Relaxed structures from a DFT study of Ni on Ti's site at the top of the slip by 1/3[-12-10] on (10-10) in Ti (P63/mmc)

They can include metastable forms and reference structures, such as a clean host or a free molecule. Learned potentials proposed many of the starting structures, and made any amorphous part.

A guest at one site (NiTi143), relaxed in r2SCAN with the slip held:
144
Lattice="5.8718 -9.2776 0 5.8718 9.2776 0 0.4404 0 23.0666" pbc="T T T"
Ti 5.841 3.479 0.741
Ti 8.839 3.479 0.742
Ti 5.94 -5.799 0.771
Ti 2.931 -1.153 0.76
Ti 5.878 -1.167 0.759
Ti 8.802 -1.167 0.759
Ti 2.866 3.48 0.768
Ti 5.879 8.127 0.759
Ti 4.408 -3.485 1.622
Ti 4.399 1.165 1.622
Ti 7.34 1.177 1.624
Ti 10.279 1.165 1.622
Ti 4.4 5.794 1.621
Ti 7.339 5.781 1.624
Ti 7.339 -3.455 1.674
Ti 1.469 1.135 1.674
Ti 4.412 -5.798 3.298
Ti 7.339 -5.799 3.311
Ti 1.468 -1.17 3.315
Ti 4.404 -1.16 3.3
Ti 10.276 -1.159 3.3
Ti 7.34 -1.15 3.315
Ti 4.395 3.479 3.296
Ti 7.34 3.479 3.299
Ti 5.869 -8.119 4.211
Ti 2.938 -3.482 4.191
Ti 5.869 -3.478 4.212
Ti 8.811 -3.478 4.21
Ti 2.939 1.158 4.211
Ti 5.87 1.162 4.191
Ti 8.81 1.163 4.192
Ti 5.87 5.796 4.191
Ti 5.873 -5.799 5.842
Ti 2.939 -1.166 5.838
Ti 5.87 -1.155 5.838
Ti 8.81 -1.154 5.838
Ti 2.935 3.479 5.84
Ti 5.868 3.479 5.828
Ti 8.811 3.479 5.83
Ti 5.87 8.113 5.838
Ti 4.405 -3.48 6.773
Ti 7.341 -3.476 6.775
Ti 1.469 1.158 6.775
Ti 4.403 1.159 6.774
Ti 7.339 1.163 6.768
Ti 10.276 1.161 6.774
Ti 4.403 5.799 6.774
Ti 7.339 5.796 6.768
Ti 4.399 -5.799 8.345
Ti 7.341 -5.799 8.348
Ti 1.469 -1.161 8.342
Ti 4.405 -1.16 8.343
Ti 7.341 -1.159 8.342
Ti 10.276 -1.16 8.343
Ti 4.408 3.479 8.337
Ti 7.337 3.479 8.338
Ti 5.871 -8.116 9.39
Ti 2.933 -3.478 9.384
Ti 5.871 -3.481 9.391
Ti 8.811 -3.481 9.396
Ti 2.939 1.162 9.396
Ti 5.873 1.158 9.388
Ti 8.805 1.159 9.385
Ti 5.873 5.801 9.388
Ti 4.849 -5.799 11.017
Ti 7.783 -5.799 11.026
Ti 1.907 -1.161 11.012
Ti 4.844 -1.16 11.016
Ti 7.779 -1.159 11.012
Ti 10.716 -1.16 11.015
Ti 4.839 3.479 11.006
Ti 7.779 3.479 11.012
Ti 6.314 -8.115 12.061
Ti 3.378 -3.479 12.053
Ti 6.314 -3.481 12.061
Ti 9.248 -3.48 12.065
Ti 3.376 1.161 12.065
Ti 6.309 1.16 12.056
Ti 9.249 1.16 12.054
Ti 6.308 5.799 12.056
Ti 6.308 -5.799 13.641
Ti 3.372 -1.159 13.63
Ti 6.315 -1.162 13.629
Ti 9.244 -1.161 13.63
Ti 3.383 3.479 13.64
Ti 6.306 3.479 13.629
Ti 9.252 3.479 13.63
Ti 6.315 8.12 13.629
Ti 4.845 -3.473 14.563
Ti 7.78 -3.495 14.568
Ti 1.909 1.176 14.568
Ti 4.844 1.152 14.565
Ti 7.78 1.162 14.552
Ti 10.716 1.153 14.563
Ti 4.844 5.806 14.565
Ti 7.779 5.796 14.552
Ti 4.843 -5.798 16.199
Ti 7.781 -5.799 16.249
Ti 1.908 -1.157 16.177
Ti 4.845 -1.16 16.224
Ti 7.78 -1.163 16.178
Ti 10.717 -1.159 16.224
Ti 4.845 3.479 16.199
Ti 7.78 3.479 16.198
Ti 6.319 -8.107 17.092
Ti 3.368 -3.475 17.077
Ti 6.319 -3.49 17.093
Ti 9.241 -3.489 17.093
Ti 3.369 1.169 17.094
Ti 6.32 1.155 17.078
Ti 9.241 1.155 17.078
Ti 6.32 5.803 17.079
Ti 6.265 -5.799 18.812
Ti 6.342 -1.185 18.757
Ti 9.218 -1.185 18.758
Ti 3.346 -1.136 18.758
Ti 3.424 3.48 18.81
Ti 6.311 3.479 18.754
Ti 9.248 3.479 18.753
Ti 6.343 8.144 18.757
Ti 4.812 -3.445 19.603
Ti 4.876 1.125 19.603
Ti 10.684 1.125 19.604
Ti 7.78 1.152 19.613
Ti 4.876 5.834 19.604
Ti 7.78 5.807 19.613
Ti 7.78 -3.574 19.687
Ti 1.911 1.255 19.687
Ti 4.875 -5.798 21.237
Ti 4.812 3.478 21.236
Ni 7.778 -5.798 21.329
Ti 4.845 -1.161 21.333
Ti 7.781 -1.225 21.289
Ti 10.717 -1.16 21.334
Ti 1.909 -1.094 21.289
Ti 7.781 3.479 21.294
Ti 6.355 -8.062 22.129
Ti 6.356 -3.534 22.131
Ti 9.205 -3.533 22.129
Ti 3.333 1.212 22.132
Ti 3.38 -3.48 22.151
Ti 6.308 1.16 22.151
Ti 9.252 1.16 22.152
Ti 6.308 5.798 22.151
